{"formula": "4H-SiC", "case": "nearest-neighbor Sc_Si–H_i pair, 4H polytype, charge -2, on the Si site with 4 C at 1.88 to 1.89 Å", "xc": "r²SCAN", "Bader charge of one C atom 2.0 Å from the defect center [e]": -2.65, "C Bader charge averaged over 2 atoms located 2.1 Å from the center of the defect [e]": -2.64, "Si Bader charge averaged over 3 atoms located 2.3 Å from the center of the defect [e]": 2.75, "C Bader charge averaged over 3 atoms located 2.9 Å from the center of the defect [e]": -2.73, "Bader charge of one C atom 3.1 Å from the defect center [e]": -2.68, "Si Bader charge averaged over 2 atoms located 3.2 Å from the center of the defect [e]": 2.74}
{"formula": "an antiparallel bilayer of GaSe-type AlS on GaS midway between AbbA BaaB and AbbA CbbC stacking", "case": "sites lettered from the bottom, anions in capitals, strained to a common lattice", "xc": "optB86b-vdW", "remark": "not checked against measurements", "stacking energy relative to AbbA BaaB [meV per unit cell]": 12.80, "d_int (distance between the layers' facing atomic planes) [angstrom]": 3.270, "electrostatic potential offset between vacuum plateaus (top minus bottom) [mV]": 25.2}
{"formula": "the aqueous equilibrium [Mg(C5H7O2)(H2O)4]⁺ ⇌ [Mg(C5H7O2)(OH)(H2O)3] + H⁺", "case": "ligand, in any protonation state: acetylacetonate", "xc": "PBE0-D3(BJ)/SMD//B3LYP-D4 with 12 explicit outer waters", "remark": "the same calculation in ωB97M-V/SMD missed its lab check; the method's mean absolute error on like measurements is 2.2 log units", "pK_a at 25 °C": 8.2}
{"formula": "N2H4 on pristine TiN(111) with an outermost Ti layer", "case": "coverage 1.08 per nm², intact", "xc": "r2SCAN+rVV10", "remark": "the slab's magnetism is unchecked; the slab's magnetism is probably much exaggerated; at best metastable, as a reacted form is lower in r2SCAN+rVV10", "surface deformation energy [eV]": 0.05, "molecular deformation energy on adsorption [eV]": 0.42, "interaction energy of the strained adsorbate and surface in the distortion/interaction analysis [eV]": -2.30, "nonlocal correlation contribution to the adsorption energy (dispersion) [eV]": -0.28, "change in vibrational zero-point energy (ZPE) due to adsorption [eV]": 0.00, "highest harmonic wavenumber of the adsorbate [1/cm]": 3450}
{"formula": "monoclinic HfO2(001) between TiN(111) electrodes", "case": "Ti atom (bonded to 4 N at 2.05 to 2.11 Å and 1 O at 2.23 Å; bonded to the added N; in the electrode's outer plane) at interstitial N (1.4 Å outside the electrode's outer plane) in a stack", "xc": "r²SCAN", "remark": "one small model of the interface", "ground-state Bader charge of Ti [e]": 1.57}
{"formula": "pristine Rh(111)", "case": "ordered monolayer of the carboxylic acid C12H22O2 (R-COOH → RCOO* + ½ H2, R = undec-10-enyl), 4.6 molecules per nm², 2 per cell", "xc": "BEEF-vdW on rev-vdW-DF2 geometries", "remark": "not checked against measurements", "ΔE_rxn per molecule (vs uncoated surface + gas, negative if favourable) [eV]": -1.14, "bare-substrate work function [eV]": 5.36}
{"formula": "IrCl adsorbed on Ir(111) precovered with 3.9 N per nm²", "case": "1.03 nm² cell", "xc": "rev-vdW-DF2", "remark": "this method missed its lab check on clean surfaces", "reaction energy of formation from solid iridium, gaseous HCl and gaseous H2 [eV]": 0.57, "adsorption energy difference from the bare surface (positive if weaker) [eV]": 0.56}
{"formula": "monoclinic As2Se3", "case": "O_i center", "xc": "DD-RSH-CAM", "remark": "a lower state may be missing; the guest may have taken a host atom's site; this method missed its lab check", "maximum stable charge state [e]": 2}